Calculated properties

Cu1 O6 Ta1 Te1 (C2/m), no spin by HSE → calculated lowest direct bandgap 1.13 eV, density 6.60 g/cm^3
Gd2ZrO5 (P21/c) by HSE → calculated lowest direct bandgap 5.53 eV, bandgap calculated with spin–orbit coupling (SOC) 5.53 eV, density 7.30 g/cm^3, energy above the convex hull of competing phases 39 meV/atom